Formula, Symmetry, Case, Functional, Result
Al1 Ga1 In2 N4, P3m1, +2.4% strain applied along the [0001] axis, PET-MAD-S 1.6+D3(BJ) (machine-learned potential), "energy difference ΔE with respect to the unstrained lattice 6.846 meV/atom; uniaxial stress (+ tensile, − compressive) 7.010 GPa"
EuCu2GeSe4, P3121, -, PBE+U, net magnetic moment μ 0.9 μB per atom